First-principles data

cubic AlSb (F-43m, no. 216), Bi incorporated on the Al sublattice, with the pure elements as reservoirs | r2SCAN+rVV10 with HSE06 band edges (remark: not checked against measurements) | midgap formation energy 1.79 eV | equilibrium charge state for a mid-gap Fermi level 0.00 e
luzonite-type Ga$_{0.75}$Al$_{0.25}$As, Al-site Hf (HfAl), an ordered alloy, with the pure elements as reservoirs | rev-vdW-DF2 with HSE06 band edges (remark: not checked against measurements) | midgap formation energy 1.25 eV | equilibrium charge state for a mid-gap Fermi level 1 e
ZrSiO4 (I41/amd), Cd on Zr's site, with the pure elements as reservoirs | r2SCAN with HSE06 band edges (remark: not checked against measurements) | midgap formation energy 8.39 eV | equilibrium charge state for a mid-gap Fermi level -2 e
ordered AlSb$_{0.125}$As$_{0.875}$ (F-43m), Al-site Mo (MoAl), an ordered alloy, on the 16e site with 3 As + 1 Sb neighbours at a mean 2.49 Å, with the pure elements as reservoirs | rev-vdW-DF2 with HSE06 band edges (remark: not checked against measurements) | midgap formation energy 3.18 eV | equilibrium charge state for a mid-gap Fermi level 1 e
BiSbTe3 (P2/m), Er on Bi's site, an ordered alloy, with the pure elements as reservoirs | HSE (remark: an unsure finite-size correction; the guest's 4f shell is frozen; not checked against measurements) | midgap formation energy -3.31 eV | equilibrium charge state for a mid-gap Fermi level 0.00 e | defect formation energy of the 0 charge state for E$_{F}$ at the valence band edge -3.31 eV
cubic dysprosium oxide, Dy-site Hf (HfDy), on the 8a site with 6 O neighbours at a mean 2.28 Å, in the growth that favours it most, with chemical potentials relative to the elements of -0.04 eV for Hf and -0.77 eV for Dy | r2SCAN with HSE06 band edges (remark: a lower state may be missing; the guest's 4f shell is frozen; not checked against measurements) | midgap formation energy -1.54 eV
sphalerite (zinc sulfide), Au interstitial ($\mathrm{Au_{i}}$), with the pure elements as reservoirs | HSE (remark: a lower state may be missing; not checked against measurements) | midgap formation energy 2.77 eV | equilibrium charge state for a mid-gap Fermi level 1 e | defect formation energy of the +1 charge state for E$_{F}$ at the valence band edge 1.08 eV | defect formation energy of the 0 charge state for E$_{F}$ at the valence band edge 4.11 eV | defect formation energy of the -1 charge state for E$_{F}$ at the valence band edge 7.18 eV
MgZn7Se8 (F-43m), Cr on Mg's site, an ordered alloy, with the pure elements as reservoirs | HSE (remark: a hybrid suits this metal reservoir poorly; not checked against measurements) | midgap formation energy 1.68 eV | equilibrium charge state for a mid-gap Fermi level 0.00 e | defect formation energy of the +1 charge state for E$_{F}$ at the valence band edge 1.11 eV | defect formation energy of the 0 charge state for E$_{F}$ at the valence band edge 1.68 eV | defect formation energy of the -1 charge state for E$_{F}$ at the valence band edge 3.99 eV